At the DFT-PBE level, Mo_Ti (site 2 of 2) in monoclinic ZrTi2H3 (space group #6) (sublattice concentration 1/8) shows an energy of substitution of 0.58 eV.
At the SCAN level, Te_Cl (next to 1 Li) in tetragonal Cs2LiInCl4 (space group #99) (sublattice concentration 1/16) (remark: doubtful: it includes the strain energy of another functional's geometry) shows an energy of substitution of 3.93 eV.
According to MACE-MPA-0 (machine-learned potential), Se_N in cubic Ge3N4 (space group #220) (sublattice concentration 1/16) has an energy of substitution of 2.31 eV.
According to SevenNet-l3i5+D3(BJ) (machine-learned potential), Ga_Al in rhombohedral ScAlO3 (space group #155) (sublattice concentration 1/8) has an energy of substitution of 2.80 eV.
At the DFT (LDA) level, Pb_Al (site 4 of 5) in monoclinic InAl5N6 (space group #8) (sublattice concentration 1/10) shows an energy of substitution of 5.82 eV.
According to r2SCAN+D3(BJ)-ATM, a vanadium dopant on a Ge site in orthorhombic GeSnO4 (space group #65) (sublattice concentration 1/4) has an energy of substitution of -2.52 eV.
At the DFT-PBEsol level, Ni_Co in CaF2-type CoSi2 (sublattice concentration 1/8) (remark: doubtful: it includes the strain energy of another functional's geometry) shows an energy of substitution of 0.05 eV.
According to SevenNet-l3i5 (machine-learned potential), F_O (site 3 of 3) in beta-Ga2O3 (sublattice concentration 1/18) has an energy of substitution of 0.21 eV.